Computed values

BAs [F-43m], intrinsic-type stacking fault on the (111) plane, 2% biaxial compressive strain in the plane | HSE06 on r2SCAN geometries (remark: not checked against measurements) | fault energy 11.2 mJ/m²
amorphous Si₃N₄ film surface with NH₂ and NH site densities of 4.3 and 4.3 nm⁻², respectively, tricarbonyl(trimethylenemethane)ruthenium adsorbed on a full inhibitor layer of butyltrihydroxysilane (bound by Si(nBu)(OH)3 + NH2* → SiC4H11O3* + NH3; 3.4 per nm²), less one molecule per cell,, A = 1.16 nm², P = 10 Pa | transition-state theory on HSE06-D3(BJ)//r2SCAN+rVV10 (remark: not checked against measurements; one patch of a glass that a learned potential made; the reference layer relaxed to a lower form; the slab has a lower form; with estimated vibrations) | log10 of the equilibrium fractional coverage by the intact molecule, ignoring reactions (250 °C) -7.7
bare Cu(111) slab, tetraisopropoxohafnium adsorbed on a full inhibitor layer of acetylacetone (enol) (bound by Hacac → C5H7O2* + ½ H2; 2.7 per nm²), less one molecule per cell,, 1.48 nm² supercell | transition-state theory on optB88-vdW//r2SCAN+rVV10 (remark: not checked against measurements; with estimated vibrations) | Arrhenius activation energy of molecular desorption (250 °C) 1.20 eV | log10 of the rate constant of molecular desorption in s⁻¹ (150 °C) 6.7 | log10 of the rate constant of molecular desorption in s⁻¹ (250 °C) 9.5 | log10 of the rate constant of molecular desorption in s⁻¹ (350 °C) 11.3
an isolated pair of neutral He and Be atoms, lowest electronic state found, classical scattering by the repulsive part of the potential, Be striking He at rest, by laboratory energy | scalar-relativistic r2SCAN (remark: not checked against measurements) | nuclear stopping cross section (at 325 eV) 75.4 eV Å² | nuclear stopping cross section (at 975 eV) 77.6 eV Å² | nuclear stopping cross section (at 3252 eV) 58.4 eV Å²
Pd [Fm-3m], stretched along [110], otherwise unconstrained | DFT-r2SCAN (remark: a lower, probably false magnetic state was set aside; run without spin, though a magnetic state lies lower at the highest stress) | transverse strain (along [001], at 1% tensile strain) -0.8 % | transverse strain (along [001], at 2.5% tensile strain) -2.1 % | transverse strain (along [001], at 3.8% tensile strain) -3.4 % | transverse strain (along [001], at 4.4% tensile strain) -4.2 % | transverse strain (along [001], at 5% tensile strain) -4.9 % | transverse strain (along [001], at 7.5% tensile strain) -7.4 %
the reaction Al(CH3)3Br* + TaBr4* → Al(CH3)2Br* + Ta(CH3)Br4* on Al-terminated Al3Ta(110) | RPBE//rev-vdW-DF2 (remark: only an estimate, as no saddle converged; further bonds break past the saddle) | activation barrier from the separately adsorbed reactants 1.99 eV
WC [P-6m2], freestanding 0.71-nm-thick (0001)-oriented thin film, thickness 5 atomic layers, two W-terminated surfaces, T = 300 K, I ∥ [11-20] | PBEsol + non-self-consistent spin-orbit coupling on rescaled r2SCAN geometries (remark: not checked against measurements) | ballistic conductance per width 6.11 G₀/nm | ballistic conductance per cross-sectional area 0.670 ×10¹⁵ S/m² | ratio to the bulk's ballistic conductance per area 2.24 | ratio to the bulk's conductivity (at the same constant relaxation time) 2.12
nitrogen-on-oxygen substitutional defect in amorphous indium-gallium-zinc oxide (In:Ga:Zn molar ratio of 5:1:6), O position with an original first shell of Ga at 1.83 Å, Zn at 1.90 Å and In at 2.20 Å, EC − EF = 0, w.r.t. ½N₂ and ½O₂ | DD-PBE0 (remark: a learned potential made the glass; not checked against measurements, and a related check on crystals missed; a single hole may be bound too weakly; one site in one model) | formation energy (charge 0) 4.35 eV
Na3B20 [Cmmm], r2SCAN structure, axes c < a < b | LAK + Boltzmann transport with a constant mean free path (remark: the same calculation in r2SCAN missed its lab check; so anisotropic that a polycrystal's value can lie far from the mean) | apparent carrier density from the size of the mean Hall coefficient at 295 K 0.431 ×10²² cm⁻³ | Hall mobility at 295 K per nm of mean free path 3.92 cm²/(V s)
aqueous Si-Si bond oxidation by H₂O₂ with added NH₃ in the Si(SiH₃)₂(OH)-SiH₃ cluster used to model silicon, multi-step oxidation pathway, 3 extra explicit waters, 1 mol L⁻¹ pre-associated etchant | ωB97M-V/SMD//B3LYP-D4 (remark: this method missed its lab check) | electronic energy of the reactant complex relative to the separated reactants -45.8 kJ/mol | electronic energy of the first transition state relative to the separated reactants (Si-O forms and H transfer) -19.6 kJ/mol | electronic energy of the intermediate relative to the separated reactants (adduct) -36.2 kJ/mol | electronic energy of the second transition state relative to the separated reactants (Si-O forms, Si-Si breaks, O-O breaks and H transfer) -17.3 kJ/mol | electronic energy of the product complex relative to the separated reactants -568.5 kJ/mol
3C-SiC (space group F-43m) doped with 3.0×10²¹ cm⁻³ Bi occupying 6.25% of the C sites, periodic charge-neutral doping, pristine r2SCAN lattice constants, SOC not included | TASK on r2SCAN geometries (remark: not checked against measurements; one dopant per cell can't show mixed charge states) | number of free electrons per dopant 1
InGaZnO₄ [P2/m], N on the O site next to a Zn-on-Ga antisite defect, Ga and Zn ordered in rows, charge +3, C1 symmetry, local vibrational mode: the 2nd highest of 3, an asymmetric O-N-O stretch | PBEsol at r2SCAN's lattice (remark: its lab check passed, but had no case like this) | harmonic wavenumber 938 cm-1
amorphous WO3 with 4.1 OH per nm² (a model of tungsten's native oxide) versus amorphous HfO2 with 6.7 OH per nm², initial uptake of tetrakis(dimethylamido)hafnium after the inhibitor acetylacetone (enol) (100 Pa; a layer with a one-molecule gap in each cell wherever it stays), precursor at 10 Pa | transition-state theory on rev-vdW-DF2//r2SCAN+rVV10 (no better than guessing on published processes) (remark: this method missed its lab check on sticking probabilities; first steps on ideal surfaces, not a film's selectivity; one patch of a glass that a learned potential made; the limits are for a further step that takes 1 s or no time; this approach missed its lab check on selectivity; uptake on HfO2 is rough; uptake on oxidised W is rough) | lower limit of log10 of the uptake rate on oxidised W over that on HfO2 (150 °C) 10.9 | lower limit of log10 of the uptake rate on oxidised W over that on HfO2 (250 °C) 10.8 | upper limit of log10 of the uptake rate on oxidised W over that on HfO2 (150 °C) 20.4 | upper limit of log10 of the uptake rate on oxidised W over that on HfO2 (250 °C) 18.5
fluorinated anatase TiO₂(101) (10.3 F nm⁻²), reaction Ti* + 4 F* + CH4(g) → Ti vacancy + TiF3(CH3)(g) + HF(g) at a top Ti atom (originally bonded to 4 O and 2 F), 1.16 nm² surface cell | rev-vdW-DF2//r2SCAN+rVV10 (remark: r2SCAN+rVV10 missed its lab check on which materials etch) | overall reaction energy per atom removed 4.92 eV
gaseous SbHMe⁺, singlet, cation of: hydrido(methyl)antimony | ωB97X-D3(BJ) | Sb-H distance (center to ligand) 1.700 Å | Sb-C distance 2.093 Å | C-Sb-H angle 93 degrees
Ru [Fm-3m], γ-line for a rigid shift of 1/6[11-2] on the (111) plane | PBEsol on r2SCAN geometries (remark: not checked against measurements) | unstable stacking fault energy (relaxed only along the normal) 596 mJ/m² | fault energy after the whole slip (relaxed only along the normal) -585 mJ/m²